First-principles data

Hf(cyclo[CCHCHCHCH])Cp(NH)Cl adsorbed on Hf/N-terminated HfN(100) / rev-vdW-DF2 / shortest bond from adsorbate Hf to surface Hf 3.36 Å / shortest C-Hf distance (adsorbate C, surface Hf) 2.40 Å / shortest Cl-Hf distance (adsorbate Cl, surface Hf) 2.60 Å / shortest N-Hf distance (adsorbate N, surface Hf) 2.10 Å / d_max(Hf-C) within the adsorbate 2.53 Å / longest intra-adsorbate C-C bond length 1.46 Å